Crystal, System, Method, Remark, Energy of the segregated solute minus that of the solute on an interstitial site in bulk Cu [eV]
carbon at the Σ3 (112)[1-10] symmetric tilt grain boundary in fcc copper, "most stable interstitial site, one solute atom per 0.63 nm²", DFT (r2SCAN), this method missed its lab check, -0.57